Calculated properties

Ti2MnRh2AuGa2 (space group P-4m2); HSE06; DOS near EF (about ±0.4 eV): 0.275 states/eV per atom
Ta3CN2 (space group P-6m2), point defect Si_C, x_Si = 25%; r2SCAN; DOS near EF (about ±0.4 eV): 0.308 states/eV per atom
KSrNb2O6 (space group Cmmm); HSE06; DOS near EF (about ±0.4 eV): 0.159 states/eV per atom
SnNb2MoS8 (space group P3m1); PBEsol; DOS near EF (about ±0.4 eV): 0.416 states/eV per atom; maximum site-projected spin moment: 0.000 Bohr magnetons
ordered Hf0.5Zr0.5V2 (space group F-43m), point defect Ti_Hf, on 1 of 4 sublattice sites; HSE06 (remark: doubtful: the cells may differ in a second way, such as a distortion that only some of them made, so their differences needn't come from the stated change); DOS near EF (about ±0.4 eV): 1.406 states/eV per atom
Ti3TaNb2GeSi2 (space group Amm2); HISS+SOC; DOS near EF (about ±0.4 eV): 0.494 states/eV per atom; ΔE_mix vs. P-62m Ti3Nb3GeSi2 and P-62m Ti3Ta3GeSi2: 0.088 meV atom⁻¹
NbNiAs (space group Pnma); HISS; DOS near EF (about ±0.4 eV): 0.208 states/eV per atom
Y2Pd5Ag (space group I4/mmm), point defect Mg_Ag, on 1 of 4 sublattice sites; PBEsol (remark: doubtful); DOS near EF (about ±0.4 eV): 0.153 states/eV per atom
PtAu2Zn (space group I-4m2), neutral Au vacancy (site 1 of 2), 32-atom cell; r2SCAN; DOS near EF (about ±0.4 eV): 0.269 states/eV per atom
Fe5Ga3 (space group Cmmm); r2SCAN; DOS near EF (about ±0.4 eV): 0.544 states/eV per atom; degree of spin polarisation around EF: -35.19 %; maximum site-projected spin moment: 2.625 Bohr magnetons
Zn3Al4Ga (space group R-3m); r2SCAN+D3(BJ); DOS near EF (about ±0.4 eV): 0.316 states/eV per atom
hexagonal ZrO, point defect Ir_Zr (6-fold site), on 1 of 27 sublattice sites; PBEsol; DOS near EF (about ±0.4 eV): 0.145 states/eV per atom
La3Y3ScSe8 (space group R-3m), neutral point defect V_Se (5-fold site), periodic cell with 30 atoms; HSE06; DOS near EF (about ±0.4 eV): 0.383 states/eV per atom
Ir3Si (space group I4/mcm), point defect In_Ir (13-fold site), on 1 of 24 sublattice sites; r2SCAN+SOC; DOS near EF (about ±0.4 eV): 0.520 states/eV per atom
Sr2Pd3AgBi4 (space group P-4m2), neutral point defect Ag_i, periodic cell with 30 atoms; HSE06; DOS near EF (about ±0.4 eV): 0.352 states/eV per atom
NiCu5Al4 (space group Cm); TM; DOS near EF (about ±0.4 eV): 0.323 states/eV per atom